Calculated properties

r²SCAN+rVV10 predicts that the reaction Si-H* + Hf(NEtMe)4 → Si-NEtMe* + HfH(NEtMe)3 (Hf(NEtMe)4 = tetrakis(ethylmethylamido)hafnium) on SiO2(101) in the α-cristobalite phase functionalized with Si-H groups at 4.9 nm⁻² (1.63 nm² surface unit cell) has a d(Si–N) of the new bond in the product of 1.69 angstrom.